Relaxed structures from a DFT study of P on N's site at the threading edge (a-type) dislocation in AlN (P63mc)

They can include metastable forms and reference structures, such as a clean host or a free molecule. Learned potentials proposed many of the starting structures, and made any amorphous part.

The defect in the dipole's cell (Al340N339P, charge +2), relaxed in r2SCAN:
680
Lattice="26.4386 0 -0.0002 1.6211 26.9622 -0.0001 0 0 9.9566" pbc="T T T"
Al 25.532 24.539 0.004
Al 2.446 24.754 -0.001
P 23.676 20.884 1.639
N 8.992 9.049 1.816
N 23.653 19.083 1.811
N 22.17 0.126 1.918
N 18.89 0.181 1.911
N 25.483 0.24 1.907
N 2.368 0.421 1.903
N 15.572 0.371 1.905
N 5.686 0.596 1.901
N 12.255 0.572 1.902
N 8.971 0.668 1.902
N 20.559 2.806 1.903
N 23.792 2.815 1.903
N 0.628 2.926 1.901
N 17.313 2.896 1.902
N 3.945 3.098 1.9
N 14.01 3.077 1.901
N 7.306 3.303 1.901
N 10.655 3.298 1.902
N 19.006 5.513 1.895
N 22.181 5.473 1.894
N 25.365 5.513 1.895
N 2.153 5.637 1.897
N 15.801 5.634 1.898
N 5.451 5.851 1.904
N 12.514 5.853 1.905
N 8.983 6.238 1.931
N 20.663 8.19 1.883
N 23.722 8.184 1.883
N 17.624 8.286 1.882
N 26.775 8.269 1.883
N 3.34 8.448 1.877
N 14.636 8.462 1.877
N 6.22 8.732 1.852
N 11.766 8.744 1.852
N 22.2 10.894 1.874
N 25.182 10.941 1.875
N 19.225 10.968 1.874
N 1.693 11.105 1.875
N 16.284 11.139 1.874
N 4.6 11.349 1.868
N 13.384 11.372 1.867
N 7.494 11.603 1.852
N 10.489 11.61 1.852
N 20.739 13.644 1.866
N 23.68 13.615 1.867
N 17.819 13.819 1.871
N 26.604 13.765 1.872
N 3.075 13.996 1.874
N 14.91 14.038 1.871
N 5.999 14.216 1.868
N 11.984 14.232 1.865
N 8.992 14.295 1.864
N 22.231 16.31 1.853
N 25.102 16.411 1.865
N 19.335 16.481 1.865
N 1.561 16.646 1.88
N 16.431 16.714 1.873
N 4.494 16.858 1.877
N 13.488 16.888 1.872
N 7.484 16.968 1.873
N 10.497 16.977 1.871
N 20.889 19.116 1.852
N 26.437 19.271 1.887
N 18.023 19.377 1.871
N 2.92 19.492 1.883
N 15.057 19.544 1.877
N 5.934 19.621 1.882
N 12.036 19.644 1.878
N 8.985 19.671 1.879
N 20.017 21.935 1.891
N 27.452 22.033 1.913
N 16.844 22.138 1.893
N 4.221 22.212 1.897
N 7.391 22.311 1.891
N 10.546 22.332 1.889
N 13.694 22.271 1.889
N 22.138 24.395 1.941
N 25.492 24.482 1.938
N 18.733 24.635 1.911
N 2.425 24.714 1.908
N 15.432 24.835 1.9
N 5.716 24.883 1.9
N 8.961 24.972 1.897
N 12.187 24.956 1.897
Al 18.914 2.008 2.482
Al 22.173 1.964 2.485
Al 25.456 2.059 2.481
Al 2.326 2.219 2.481
Al 15.62 2.174 2.481
Al 5.659 2.4 2.479
Al 12.296 2.378 2.479
Al 8.979 2.482 2.478
Al 20.582 4.618 2.48
Al 23.78 4.627 2.48
Al 0.569 4.726 2.48
Al 17.374 4.702 2.479
Al 3.844 4.887 2.481
Al 14.115 4.872 2.481
Al 7.207 5.094 2.5
Al 10.76 5.09 2.499
Al 19.109 7.315 2.48
Al 22.189 7.274 2.48
Al 25.277 7.313 2.48
Al 1.909 7.429 2.482
Al 16.058 7.431 2.481
Al 4.912 7.615 2.483
Al 13.069 7.619 2.482
Al 7.74 7.918 2.487
Al 10.25 7.927 2.489
Al 20.689 9.982 2.477
Al 23.704 9.973 2.478
Al 17.699 10.083 2.476
Al 26.708 10.061 2.478
Al 3.231 10.241 2.476
Al 14.752 10.262 2.474
Al 6.134 10.504 2.47
Al 11.856 10.518 2.469
Al 8.994 10.746 2.468
Al 22.199 12.668 2.474
Al 25.183 12.716 2.476
Al 19.227 12.751 2.472
Al 1.692 12.89 2.475
Al 16.296 12.934 2.471
Al 4.606 13.13 2.473
Al 13.387 13.158 2.47
Al 7.516 13.35 2.474
Al 10.475 13.358 2.472
Al 20.724 15.407 2.469
Al 23.689 15.366 2.478
Al 26.627 15.533 2.475
Al 17.81 15.605 2.47
Al 3.097 15.776 2.478
Al 14.904 15.828 2.471
Al 6.023 15.984 2.476
Al 11.97 16.004 2.473
Al 8.995 16.061 2.474
Al 22.215 18.038 2.472
Al 25.121 18.144 2.484
Al 19.365 18.256 2.467
Al 1.542 18.418 2.485
Al 16.48 18.505 2.473
Al 4.473 18.636 2.48
Al 7.478 18.744 2.476
Al 13.516 18.671 2.474
Al 10.505 18.754 2.474
Al 21.33 20.796 2.534
Al 26.055 20.968 2.532
Al 18.329 21.146 2.47
Al 2.71 21.259 2.474
Al 15.218 21.324 2.472
Al 5.846 21.4 2.477
Al 12.1 21.427 2.473
Al 8.977 21.454 2.475
Al 20.307 23.699 2.491
Al 27.281 23.818 2.491
Al 17.011 23.92 2.478
Al 4.129 23.996 2.481
Al 7.365 24.099 2.477
Al 10.57 24.121 2.476
Al 13.774 24.06 2.476
Al 22.122 26.288 2.487
Al 18.795 26.435 2.485
Al 25.485 26.363 2.48
Al 2.379 26.513 2.484
Al 15.486 26.632 2.479
Al 5.69 26.679 2.479
Al 8.964 26.772 2.477
Al 12.213 26.757 2.477
Al 23.831 23.869 2.603
N 7.707 7.828 4.34
N 10.28 7.83 4.34
N 11.852 10.487 4.35
N 8.995 10.716 4.324
N 7.523 13.331 4.348
N 10.466 13.338 4.347
N 20.709 15.377 4.346
N 22.221 17.964 4.315
N 25.074 18.143 4.343
N 19.375 18.233 4.343
N 18.922 2.01 4.394
N 22.175 1.967 4.396
N 25.454 2.079 4.389
N 2.322 2.246 4.389
N 15.625 2.193 4.392
N 5.659 2.425 4.393
N 12.295 2.401 4.393
N 8.979 2.503 4.393
N 20.586 4.622 4.384
N 23.779 4.635 4.384
N 0.563 4.742 4.383
N 17.382 4.709 4.385
N 3.836 4.908 4.386
N 14.123 4.888 4.388
N 7.219 5.124 4.393
N 10.747 5.12 4.394
N 19.116 7.309 4.372
N 22.19 7.272 4.373
N 25.272 7.312 4.372
N 1.893 7.424 4.369
N 16.075 7.418 4.369
N 4.879 7.591 4.361
N 13.102 7.591 4.361
N 20.689 9.972 4.365
N 23.706 9.966 4.366
N 17.695 10.065 4.364
N 26.712 10.05 4.365
N 3.235 10.224 4.363
N 14.749 10.24 4.362
N 6.137 10.478 4.35
N 19.214 12.73 4.358
N 22.199 12.657 4.359
N 25.194 12.705 4.361
N 1.705 12.876 4.363
N 16.282 12.912 4.36
N 4.617 13.114 4.359
N 13.373 13.136 4.357
N 23.698 15.349 4.355
N 26.637 15.525 4.359
N 17.798 15.584 4.357
N 3.1 15.77 4.365
N 14.893 15.809 4.361
N 6.027 15.973 4.36
N 11.961 15.989 4.358
N 8.993 16.05 4.357
N 1.495 18.431 4.371
N 16.487 18.491 4.365
N 4.455 18.632 4.372
N 7.47 18.741 4.368
N 10.502 18.75 4.366
N 13.517 18.662 4.366
N 21.461 20.778 4.388
N 18.378 21.146 4.384
N 2.666 21.268 4.381
N 15.238 21.326 4.38
N 5.829 21.406 4.381
N 12.106 21.432 4.377
N 8.973 21.46 4.377
N 20.355 23.717 4.409
N 27.268 23.846 4.4
N 17.031 23.935 4.394
N 4.116 24.013 4.393
N 7.36 24.114 4.386
N 10.57 24.134 4.384
N 13.781 24.074 4.386
N 22.153 26.248 4.407
N 25.478 26.363 4.389
N 2.371 26.541 4.395
N 18.811 26.452 4.4
N 5.685 26.702 4.392
N 15.492 26.653 4.393
N 8.964 26.792 4.389
N 12.214 26.775 4.389
N 25.887 21.061 4.457
N 23.899 23.578 4.462
Al 5.443 5.864 4.939
Al 12.526 5.862 4.939
Al 8.988 6.298 4.859
Al 8.994 8.99 4.938
Al 20.895 19.082 4.942
Al 18.878 0.216 4.975
Al 22.174 0.175 4.98
Al 25.505 0.303 4.976
Al 15.561 0.403 4.971
Al 2.384 0.465 4.972
Al 5.694 0.626 4.967
Al 12.251 0.597 4.966
Al 8.973 0.69 4.964
Al 20.556 2.836 4.97
Al 17.306 2.924 4.967
Al 23.797 2.851 4.97
Al 0.638 2.966 4.967
Al 3.951 3.132 4.963
Al 14.006 3.106 4.963
Al 7.309 3.333 4.956
Al 10.654 3.325 4.956
Al 19.007 5.527 4.963
Al 22.181 5.489 4.965
Al 25.365 5.532 4.963
Al 15.807 5.646 4.957
Al 2.149 5.656 4.957
Al 20.662 8.187 4.964
Al 23.722 8.182 4.965
Al 17.624 8.277 4.963
Al 26.775 8.264 4.965
Al 3.337 8.434 4.963
Al 14.641 8.446 4.962
Al 6.225 8.698 4.953
Al 11.761 8.707 4.952
Al 19.213 10.947 4.964
Al 22.197 10.877 4.966
Al 25.19 10.922 4.967
Al 1.708 11.083 4.965
Al 16.271 11.116 4.961
Al 4.617 11.324 4.961
Al 13.37 11.346 4.959
Al 7.509 11.572 4.957
Al 10.478 11.579 4.956
Al 20.72 13.606 4.964
Al 23.685 13.578 4.97
Al 26.625 13.732 4.968
Al 17.797 13.79 4.96
Al 3.098 13.97 4.965
Al 14.89 14.011 4.96
Al 6.019 14.191 4.962
Al 11.97 14.209 4.96
Al 8.995 14.276 4.959
Al 22.201 16.223 4.97
Al 25.121 16.345 4.979
Al 19.313 16.449 4.959
Al 1.579 16.622 4.973
Al 16.413 16.686 4.961
Al 4.512 16.835 4.969
Al 13.476 16.868 4.963
Al 7.493 16.952 4.965
Al 10.494 16.962 4.963
Al 26.394 19.246 4.998
Al 18.03 19.35 4.964
Al 2.914 19.475 4.981
Al 15.058 19.528 4.967
Al 5.936 19.612 4.972
Al 12.036 19.636 4.966
Al 8.987 19.665 4.967
Al 20.07 21.908 4.96
Al 16.855 22.138 4.966
Al 27.506 22.075 4.988
Al 4.231 22.223 4.975
Al 7.397 22.319 4.97
Al 10.549 22.338 4.967
Al 13.696 22.276 4.967
Al 22.066 24.438 5.006
Al 25.605 24.606 4.998
Al 18.719 24.659 4.98
Al 2.461 24.764 4.983
Al 5.73 24.91 4.973
Al 15.427 24.855 4.971
Al 8.967 24.991 4.968
Al 12.187 24.973 4.967
Al 23.579 18.806 5.101
Al 24.362 21.929 5.252
N 6.22 8.733 6.83
N 11.765 8.743 6.83
N 8.992 9.049 6.794
N 4.6 11.35 6.846
N 13.383 11.371 6.845
N 7.494 11.603 6.831
N 10.489 11.61 6.83
N 20.732 13.63 6.844
N 23.681 13.609 6.846
N 17.814 13.811 6.848
N 14.908 14.037 6.849
N 5.999 14.216 6.846
N 11.984 14.232 6.843
N 8.992 14.295 6.842
N 22.211 16.271 6.833
N 25.112 16.404 6.85
N 19.32 16.459 6.842
N 10.496 16.977 6.849
N 20.847 19.039 6.803
N 22.177 0.136 6.897
N 18.898 0.177 6.892
N 25.493 0.266 6.888
N 2.373 0.428 6.881
N 15.575 0.368 6.884
N 5.687 0.598 6.88
N 12.256 0.572 6.88
N 8.972 0.669 6.88
N 20.559 2.809 6.881
N 23.793 2.821 6.882
N 0.632 2.934 6.879
N 17.314 2.894 6.881
N 3.947 3.1 6.878
N 14.011 3.076 6.879
N 7.307 3.304 6.88
N 10.655 3.297 6.88
N 19.006 5.513 6.873
N 22.18 5.474 6.872
N 25.366 5.515 6.873
N 2.155 5.64 6.876
N 15.801 5.633 6.876
N 5.452 5.852 6.882
N 12.515 5.852 6.883
N 8.984 6.238 6.909
N 20.663 8.19 6.861
N 23.722 8.184 6.861
N 17.623 8.284 6.86
N 26.775 8.269 6.861
N 3.341 8.448 6.856
N 14.635 8.461 6.855
N 22.2 10.891 6.852
N 25.183 10.94 6.853
N 19.223 10.963 6.852
N 1.694 11.105 6.853
N 16.283 11.136 6.852
N 26.607 13.764 6.852
N 3.076 13.998 6.853
N 1.563 16.65 6.857
N 16.427 16.711 6.852
N 4.495 16.858 6.855
N 13.486 16.888 6.85
N 7.485 16.968 6.851
N 23.597 19.042 6.857
N 26.429 19.278 6.851
N 18.014 19.372 6.854
N 2.919 19.496 6.865
N 15.052 19.545 6.855
N 5.934 19.621 6.86
N 12.034 19.645 6.856
N 8.984 19.671 6.857
N 20.016 21.926 6.86
N 16.839 22.139 6.867
N 27.526 22.067 6.865
N 4.235 22.215 6.872
N 7.395 22.312 6.869
N 10.546 22.332 6.867
N 13.692 22.272 6.867
N 22.141 24.397 6.911
N 18.74 24.627 6.893
N 25.569 24.581 6.89
N 2.442 24.731 6.889
N 15.433 24.835 6.879
N 5.721 24.887 6.878
N 8.963 24.973 6.875
N 12.188 24.957 6.875
N 24.367 21.919 7.125
Al 6.134 10.505 7.449
Al 11.855 10.517 7.448
Al 8.994 10.746 7.446
Al 16.292 12.93 7.45
Al 13.386 13.157 7.449
Al 17.799 15.594 7.449
Al 14.9 15.827 7.45
Al 22.223 18.012 7.444
Al 26.092 21.018 7.419
Al 18.917 2.004 7.461
Al 22.173 1.966 7.463
Al 25.46 2.07 7.463
Al 2.328 2.224 7.46
Al 15.622 2.172 7.459
Al 5.66 2.402 7.457
Al 12.296 2.378 7.457
Al 8.979 2.482 7.456
Al 20.581 4.619 7.459
Al 23.78 4.629 7.459
Al 0.571 4.73 7.459
Al 17.375 4.701 7.458
Al 3.845 4.889 7.46
Al 14.115 4.871 7.459
Al 7.207 5.094 7.478
Al 10.761 5.09 7.478
Al 19.109 7.315 7.458
Al 22.189 7.275 7.458
Al 25.278 7.314 7.459
Al 1.91 7.431 7.461
Al 16.057 7.43 7.459
Al 4.912 7.616 7.461
Al 13.069 7.619 7.46
Al 7.74 7.919 7.466
Al 10.25 7.926 7.468
Al 20.689 9.98 7.455
Al 23.704 9.973 7.456
Al 17.697 10.08 7.454
Al 26.709 10.061 7.457
Al 3.232 10.241 7.454
Al 14.751 10.26 7.452
Al 19.222 12.744 7.451
Al 22.198 12.666 7.453
Al 25.185 12.715 7.455
Al 1.693 12.89 7.454
Al 4.606 13.13 7.452
Al 7.517 13.35 7.452
Al 10.474 13.357 7.451
Al 20.713 15.391 7.451
Al 23.689 15.364 7.452
Al 26.628 15.536 7.457
Al 3.096 15.779 7.456
Al 6.023 15.984 7.455
Al 11.968 16.003 7.452
Al 8.995 16.061 7.453
Al 19.336 18.222 7.451
Al 25.071 18.176 7.45
Al 1.527 18.426 7.464
Al 16.469 18.503 7.451
Al 4.471 18.636 7.458
Al 7.477 18.744 7.454
Al 13.513 18.671 7.452
Al 10.504 18.754 7.452
Al 21.196 20.675 7.495
Al 18.308 21.143 7.453
Al 2.725 21.268 7.463
Al 15.214 21.325 7.45
Al 5.851 21.401 7.455
Al 12.1 21.428 7.451
Al 8.979 21.454 7.453
Al 20.33 23.693 7.474
Al 23.916 23.746 7.451
Al 27.293 23.841 7.47
Al 17.013 23.92 7.457
Al 4.135 24 7.46
Al 7.367 24.1 7.456
Al 10.57 24.122 7.454
Al 13.774 24.06 7.454
Al 22.139 26.266 7.471
Al 18.802 26.431 7.463
Al 25.497 26.377 7.476
Al 2.383 26.525 7.464
Al 15.487 26.631 7.457
Al 5.691 26.682 7.458
Al 8.965 26.773 7.455
Al 12.214 26.757 7.455
Al 24.255 21.771 9.199
N 1.893 7.423 9.347
N 16.075 7.418 9.347
N 4.879 7.591 9.339
N 13.102 7.591 9.339
N 7.707 7.828 9.318
N 10.28 7.83 9.318
N 20.689 9.972 9.343
N 23.706 9.966 9.344
N 17.695 10.065 9.343
N 26.712 10.05 9.344
N 3.235 10.224 9.341
N 14.749 10.239 9.34
N 6.137 10.477 9.329
N 11.852 10.487 9.328
N 8.995 10.716 9.302
N 19.215 12.731 9.338
N 22.2 12.658 9.338
N 25.194 12.706 9.34
N 1.705 12.876 9.342
N 16.282 12.912 9.339
N 4.618 13.113 9.338
N 13.373 13.136 9.336
N 7.524 13.331 9.326
N 10.466 13.337 9.325
N 20.711 15.379 9.332
N 23.698 15.353 9.332
N 26.636 15.526 9.342
N 17.796 15.582 9.337
N 3.102 15.767 9.344
N 14.892 15.808 9.34
N 6.028 15.972 9.339
N 8.994 16.05 9.335
N 11.961 15.989 9.336
N 22.208 17.971 9.311
N 25.094 18.15 9.329
N 19.366 18.228 9.332
N 16.482 18.49 9.343
N 4.462 18.63 9.349
N 7.472 18.741 9.346
N 10.502 18.75 9.345
N 13.516 18.662 9.345
N 21.393 20.756 9.281
N 26.014 21.025 9.303
N 18.922 2.009 9.373
N 22.176 1.964 9.376
N 25.452 2.071 9.372
N 2.321 2.243 9.369
N 15.625 2.193 9.37
N 5.659 2.425 9.371
N 12.295 2.401 9.372
N 8.979 2.503 9.371
N 20.586 4.621 9.363
N 23.78 4.633 9.363
N 0.562 4.74 9.362
N 17.383 4.709 9.363
N 3.836 4.907 9.365
N 14.123 4.887 9.366
N 7.218 5.124 9.371
N 10.747 5.12 9.372
N 19.117 7.309 9.35
N 22.191 7.272 9.351
N 25.272 7.312 9.351
N 1.509 18.424 9.352
N 18.364 21.149 9.363
N 2.678 21.274 9.376
N 15.234 21.327 9.358
N 5.832 21.407 9.361
N 12.105 21.432 9.355
N 8.974 21.46 9.356
N 23.881 23.614 9.383
N 20.366 23.713 9.391
N 27.251 23.838 9.392
N 17.032 23.935 9.372
N 4.114 24.014 9.373
N 7.359 24.115 9.365
N 10.57 24.135 9.362
N 13.781 24.074 9.365
N 22.151 26.246 9.393
N 25.475 26.34 9.396
N 2.369 26.536 9.376
N 18.811 26.451 9.377
N 5.685 26.702 9.371
N 15.492 26.653 9.371
N 8.963 26.792 9.368
N 12.214 26.776 9.368
Al 8.988 6.298 9.837
Al 18.881 0.21 9.947
Al 15.562 0.402 9.948
Al 2.381 0.461 9.949
Al 5.693 0.625 9.945
Al 12.251 0.598 9.944
Al 8.973 0.69 9.942
Al 20.556 2.834 9.947
Al 23.796 2.848 9.947
Al 17.307 2.923 9.944
Al 0.636 2.961 9.945
Al 3.95 3.131 9.941
Al 14.006 3.105 9.941
Al 7.309 3.333 9.934
Al 10.654 3.325 9.934
Al 19.007 5.526 9.941
Al 22.181 5.488 9.943
Al 25.365 5.531 9.941
Al 15.808 5.646 9.935
Al 2.148 5.654 9.936
Al 5.443 5.863 9.918
Al 12.526 5.862 9.917
Al 20.662 8.187 9.943
Al 23.722 8.181 9.943
Al 17.624 8.277 9.942
Al 26.774 8.264 9.943
Al 3.337 8.434 9.942
Al 14.641 8.446 9.941
Al 6.226 8.698 9.931
Al 11.761 8.707 9.931
Al 8.993 8.99 9.916
Al 19.214 10.947 9.942
Al 22.198 10.878 9.944
Al 25.189 10.923 9.944
Al 1.707 11.083 9.943
Al 16.271 11.116 9.94
Al 4.617 11.323 9.939
Al 13.37 11.345 9.937
Al 7.509 11.572 9.935
Al 10.479 11.579 9.935
Al 20.721 13.608 9.943
Al 23.685 13.583 9.945
Al 26.624 13.734 9.944
Al 17.797 13.789 9.94
Al 3.098 13.969 9.943
Al 14.89 14.01 9.938
Al 6.019 14.191 9.941
Al 11.97 14.209 9.938
Al 8.995 14.276 9.937
Al 22.207 16.235 9.944
Al 19.311 16.447 9.941
Al 25.119 16.36 9.943
Al 1.581 16.621 9.948
Al 16.412 16.686 9.94
Al 4.513 16.835 9.947
Al 13.475 16.868 9.942
Al 7.493 16.952 9.943
Al 10.494 16.962 9.941
Al 23.585 18.917 9.918
Al 20.881 19.086 9.933
Al 26.417 19.271 9.949
Al 18.022 19.352 9.942
Al 15.055 19.529 9.946
Al 5.939 19.612 9.949
Al 12.036 19.636 9.945
Al 8.987 19.666 9.946
Al 20.064 21.906 9.936
Al 16.85 22.14 9.95
Al 7.397 22.32 9.948
Al 10.549 22.338 9.946
Al 13.695 22.276 9.946
Al 22.117 24.414 9.947
Al 15.427 24.856 9.949
Al 8.967 24.991 9.946
Al 12.187 24.973 9.946
Al 22.172 0.167 9.951
Al 25.497 0.286 9.95
Al 2.922 19.476 9.954
Al 27.477 22.053 9.952
Al 4.232 22.224 9.954
Al 18.725 24.657 9.954
Al 5.728 24.91 9.95
